{"compound": "cubic O3Sc2", "space_group": "Ia-3", "system": "migration of the As interstitial, path: the lowest for long-range travel, charge -1", "method": "r²SCAN", "remark": "not checked against measurements", "migration energy ΔEm [eV]": 1.19, "pressure derivative of the migration barrier, dE_m/dP [Å3]": 4.0, "strain derivative of the migration barrier for biaxial strain in the (001) plane (tensile positive), minimum over orientations [meV/%]": -209, "strain derivative of the migration barrier for biaxial strain in the (001) plane (tensile positive), maximum over orientations [meV/%]": 38, "lowest (signed) strain coefficient of the migration energy among orientations, under uniaxial tension along [110] [meV/%]": -118, "(∂Em/∂ε)_max over orientations, uniaxial stress along [110], tension positive [meV/%]": 52}